Computed values

Zr$_3$S$_2$Se$_3$Te, 2D sheet / GGA-PBEsol / work function 5.22 eV
tetragonal BaLaZrTiN$_5$ (No. 139) / WC (remark: doubtful: it includes the strain energy of another functional's geometry) / energy of mixing from BaLaTi2N5 and BaLaZr2N5 in the P4/mmm structure 3.537 meV/atom
TaH2, (111) film, about 10 Å thick, with N for the outermost H / HSE12 / work function 5.07 eV
YRuIrSi2 (I-4m2), neutral Y vacancy, 25-atom cell / GGA-PBEsol / density of states within about 0.4 eV of the Fermi level 0.417 states/eV per atom
cubic IrPd$_7$ (No. 225), Li atom occupying an Ir lattice site (Li$_\text{Ir}$), site fraction 1/4 / r2SCAN+rVV10 / density of states within about 0.4 eV of the Fermi level 1.549 states/eV per atom
TaRh4Al5 (P4/mmm), (110) surface, 8.3 Å film / HSE / computed band gap 0.00 eV
tetragonal Ca$_3$Y(110) surface (No. 129), d$_{slab}$ = 8.0 Å / WC / density of states within about 0.2 eV of the Fermi level 1.355 states/eV per atom
tetragonal CaIrFeGe$_2$ (No. 119), Ru atom occupying a Fe lattice site (Ru$_\text{Fe}$), site fraction 1/5 / r²SCAN / density of states within about 0.4 eV of the Fermi level 0.510 states/eV per atom / spin polarisation near the Fermi level -12.55 % / net spin moment of the cell 10.08 μB / largest spin moment on one atom 2.749 μB
rhombohedral Ru$_3$PtGa$_4$(10$\bar{1}$0) surface (No. 166), d$_{slab}$ = 3.7 Å / HSE / density of states within about 0.2 eV of the Fermi level 0.273 states/eV per atom
Hf3NbMo2N6 (R3), Zr substituting for Hf (site 3 of 3), 1 in 12 / SCAN+rVV10 (remark: doubtful: it includes the strain energy of another functional's geometry) / substitution energy 0.09 eV
Mg2TiIr5B2 (P4/mbm), Ta substituting for Ti, 1 in 4 / optB88-vdW / density of states within about 0.4 eV of the Fermi level 0.210 states/eV per atom
TaWMo4 (Cmmm), (100) surface, 4.5 Å film / GGA-PBEsol / surface energy 3.10 J/m2